Simulation summary

With optB88-vdW//rev-vdW-DF2, we obtain for the reaction SiOC(CH3)(CHC(CH3)(O))* → acac* + Si* on Ir(111) (acac: acetylacetonate) (remark: the same calculation in rev-vdW-DF2 missed its lab check) an activation barrier from the adsorbed reactant of 0.60 eV.
With RPBE//rev-vdW-DF2, we obtain for the decomposition of surface-bound CCHCHCO to surface-bound CCHCHC and oxygen adatom on Ni(111) an activation barrier from the adsorbed reactant of 1.24 eV.
With RPBE//rev-vdW-DF2, we obtain for the reaction CH3C(C)CH* → CH3CCH* + C* on Al/Co-terminated CoAl(110) an activation barrier from the adsorbed reactant of 0.80 eV.
Calculations on the reaction cyclo[CH2CH2CH2CH2CHCH]* → cyclo[CH2CH2CH2CHCHCH]* + H* on Si-terminated C49-TiSi2(021) (axes a < c < b) with optB88-vdW//rev-vdW-DF2 (remark: the same calculation in rev-vdW-DF2 missed its lab check) yield an activation barrier from the adsorbed reactant of 1.09 eV and an energy of the transition state relative to the gas-phase reactant of -0.08 eV.
Calculations on the reaction Al(CH3CH(CH2)CH3)F* → AlF* + CH3CH(CH2)CH3* on Al/Ni-terminated NiAl(110) with r2SCAN+rVV10//rev-vdW-DF2 (remark: the same calculation in rev-vdW-DF2 missed its lab check) yield an activation barrier from the adsorbed reactant of 0.79 eV.
Calculations on the reaction SiN(C(CH3)(NCH(CH3)2))(CH(CH3)2)* → iPr-amd* + Si* on Si-terminated CoSi2(111) (iPr-amd: N,N'-diisopropylacetamidinate) with r2SCAN+rVV10//rev-vdW-DF2 (remark: the same calculation in rev-vdW-DF2 missed its lab check; a much lower path may exist) yield an activation barrier from the adsorbed reactant of 1.79 eV.
With RPBE//rev-vdW-DF2, we obtain for the reaction chd* → cyclo[CH2CHCHCHCHCH]* + H* on Al-terminated RuAl(100) (chd: 1,3-cyclohexadiene) (remark: the program warned about an electronic state) an activation barrier from the adsorbed reactant of 1.10 eV and an energy of the transition state relative to the gas-phase reactant of 0.38 eV.
Calculations on Al(CH3)Cl2* → AlCl2* + CH3* on Al-terminated Al3Ta(110) with r2SCAN+rVV10//rev-vdW-DF2 (remark: the same calculation in rev-vdW-DF2 missed its lab check; the saddle has no imaginary mode on a rigid slab) yield an activation barrier from the adsorbed reactant of 0.85 eV and an energy of the transition state relative to the gas-phase reactant of -1.29 eV.